Computed values

PBE run on Cu₂ScGaO₄ (P3̄m1), neutral vacancy on the Sc sublattice (VSc), supercell size: 32 atoms finished: total spin magnetic moment of the cell = 3 Bohr magnetons, largest local spin magnetic moment μ_spin = 0.214 Bohr magnetons
PBE run on rutile (titanium dioxide), P incorporated on the O sublattice (PO), site fraction 1/16 finished: total spin magnetic moment of the cell = 0.998 Bohr magnetons, largest local spin magnetic moment μ_spin = 0.338 Bohr magnetons
r²SCAN run on yttrium scandate (R32), N incorporated on the O sublattice (NO) (site 1 of 2), site fraction 1/18 finished: total spin magnetic moment of the cell = 1 Bohr magnetons, largest local spin magnetic moment μ_spin = 0.555 Bohr magnetons
revPBE run on ordered Cd₀.₅Zn₀.₅In₂O₄ (I4̄m2), N incorporated on the O sublattice (NO) (next to 3 In and 1 Zn), site fraction 1/16 finished: total spin magnetic moment of the cell = 1 Bohr magnetons, largest local spin magnetic moment μ_spin = 0.547 Bohr magnetons
PBEsol run on Li2MnF4 (Cmmm), neutral F vacancy (4-fold site), 28-atom cell finished: total spin magnetic moment of the cell = 19 Bohr magnetons, largest local spin magnetic moment μ_spin = 4.543 Bohr magnetons
PBE run on ordered SrSe₀.₅S₀.₅ (P4/mmm), P incorporated on the Se sublattice (PSe), site fraction 1/8 finished: total spin magnetic moment of the cell = 1 Bohr magnetons, largest local spin magnetic moment μ_spin = 0.221 Bohr magnetons
PBEsol run on ordered In₀.₆Al₀.₄As (R3m), Hg incorporated on the In sublattice (HgIn) (site 2 of 3), site fraction 1/12 (remark: doubtful: the moment doesn't fit the electron count, so bands are partly filled on this k-mesh) finished: total spin magnetic moment of the cell = 0.553 Bohr magnetons, largest local spin magnetic moment μ_spin = 0.059 Bohr magnetons
PBE+D4 run on Se₃S (P3₁), I incorporated on the S sublattice (IS), site fraction 1/9 finished: total spin magnetic moment of the cell = 0.998 Bohr magnetons, largest local spin magnetic moment μ_spin = 0.317 Bohr magnetons